Simulation summary

Within r²SCAN, Ti3VRh4 (I4/mmm) is found to have a mean density of states in a window of roughly ±0.2 eV centred on E$_{F}$ of 0.865 states/eV per atom, an electron spin polarization in an energy window around E$_{F}$ of 16.11 % and a maximum spin magnetic moment on a single atom of 1.897 μ_B. Within rev-vdW-DF2, F2 Ni1 S2 (C2/m) is found to have a mean density of states in a window of roughly ±0.2 eV centred on E$_{F}$ of 0.502 states/eV per atom, an electron spin polarization in an energy window around E$_{F}$ of -63.23 % and a maximum spin magnetic moment on a single atom of 1.523 μ_B. Within r²SCAN, Cu2 Mg1 N4 W1 (I-42m) (+3% uniaxial strain along [100], other dimensions held) is found to have a mean density of states in a window of roughly ±0.2 eV centred on E$_{F}$ of 0.675 states/eV per atom, a strain-induced change in total energy of 6.159 meV per atom and a uniaxial stress σ (positive in tension) of 5.742 GPa. Within BLYP, γ-Nb4N3 (I4/mmm) is found to have a mean density of states in a window of roughly ±0.2 eV centred on E$_{F}$ of 0.406 states/eV per atom. Al3 Ni4 (I4/mmm) (on the lattice of Ti3Ni4) was studied in OFR2, where its mean density of states in a window of roughly ±0.2 eV centred on E$_{F}$ equals 0.676 states/eV per atom. Within rSCAN, FeHf2Ga2 (P4/mbm) is found to have a mean density of states in a window of roughly ±0.2 eV centred on E$_{F}$ of 0.576 states/eV per atom, an electron spin polarization in an energy window around E$_{F}$ of -23.14 % and a maximum spin magnetic moment on a single atom of 2.539 μ_B. Within r²SCAN, Mo1 Si2 Ti5 (P-4m2) is found to have a mean density of states in a window of roughly ±0.2 eV centred on E$_{F}$ of 1.264 states/eV per atom. NiOBr (Pmmn) (on the lattice of TiOBr) was studied in rVV10, where its mean density of states in a window of roughly ±0.2 eV centred on E$_{F}$ equals 0.615 states/eV per atom, its electron spin polarization in an energy window around E$_{F}$ equals 46.66 %, its polycrystalline shear modulus in the Voigt-Reuss-Hill approximation equals 15.85 GPa, its Hill Young's modulus E$_{H}$ equals 38.53 GPa, its maximum spin magnetic moment on a single atom equals 0.740 μ_B and its Poisson's ratio (Hill) equals 0.215.